Pt2 Se5 Ta1 Te1 (Cm, monoclinic) by HSE06+D3(BJ) -> enthalpy of formation -0.50 eV/atom
Al4 P1 Sb3 (Amm2, orthorhombic) by AM05 -> calculated Eg (direct) 0.401 eV
Ga4NP2Sb (P-4m2) by DFT-PBEsol (remark: without LO-TO splitting) -> maximum zone-center phonon frequency (no LO-TO splitting) 426 1/cm
HfZrMn4 (F-43m), -0.5% uniaxial strain along [110] by AM05 -> calculated electronic band gap 0.00 eV
Hf1 Pb1 Se3 (P-1, triclinic) by DFT-HSE06 -> calculated electronic band gap 0.98 eV
At1 O2 V1 (Cmcm, orthorhombic) by DFT (LDA) -> DOS near EF (about ±0.2 eV) 0.398 states/eV per atom, spin polarization around the Fermi energy 48.93 %, largest local magnetic moment (spin contribution) 0.925 μB
WMoSi2C4 (P3m1) by PBEsol+DMFT -> largest lasting magnetic moment of any d shell in the paramagnetic regime 0.161 μB, largest instantaneous d-shell magnetic moment 1.724 μB, mass enhancement m*/m 1.079
Ca4 N2 Se1 (Cmcm, orthorhombic) by DFT-r2SCAN -> wavenumber of the lowest-lying optical phonon at the Brillouin zone centre (negative if imaginary) 77.55 1/cm, average lattice thermal conductivity at 300 K 2.801 W/(m·K), direction-averaged lattice contribution to the thermal conductivity at 300 K with every element isotopically pure 2.827 W/(m·K)
Na6 O1 Te2 (Fm-3m, cubic) by DFT-PBEsol -> G_VRH 11.37 GPa, Hill-averaged Young's modulus 28.70 GPa, elastic stiffness coefficient c11 40.12 GPa, elastic stiffness coefficient c12 10.13 GPa, elastic stiffness coefficient c44 9.43 GPa
TlCl2Br (Cm), at 1.5 GPa by rVV10 -> calculated Eg (direct) 1.278 eV
Pt1 Sn2 Ti6 (P-62m, hexagonal) by r2SCAN+SOC -> atomic volume 18.1 A^3/atom
Ge1 Mg2 O4 (Imma, orthorhombic), same cell size and shape as Mg2ZrO4 by HISS+SOC -> calculated electronic band gap 4.87 eV; vs experiment: Ge1 Mg2 O4 (spinel, Fd-3m): optical gap 5.1 eV (film, spectroscopic ellipsometry)
Ba1 Na1 O6 Sc1 W1 (F-43m, cubic) by vdW-DF2 -> atomic volume 13.9 A^3/atom
Br2 Cs2 I4 Na1 Rh1 (C2/m, monoclinic) by r2SCAN+D3(BJ) -> calculated electronic band gap 1.51 eV
Br5 Rb2 S1 Ta1 (I4mm, tetragonal) by DFT-r2SCAN -> atomic volume 32.8 A^3/atom
Au1 In2 Ir1 (Pmmm, orthorhombic) by BLYP -> DOS near EF (about ±0.2 eV) 0.406 states/eV per atom, ⟨vF⟩ 6.965 10⁵ m/s